[WC] In2AsP (space group P4/mmm) (remark: doubtful: it includes the strain energy of another functional's geometry): formation energy referenced to the Fm-3m phases of InP and InAs = 12.40 meV/atom